We ran HSE06 on Mn on La's site in hexagonal La2O3 (P-3m1) (charge -1, spin 5/2, about C3v symmetry, nucleus: La with 7 O at 2.39 to 2.73 Å, 5.83 Å from the atom with the most spin, mean of 3 alike) (remark: hardly checked against measurements for such a metal; the isotropic part lacks core polarization) and found that its isotropic HFCC for lanthanum-139 is 0.35 MHz and its anisotropic ¹³⁹La hyperfine coupling constant b (A∥ = a + 2b) is 0.11 MHz.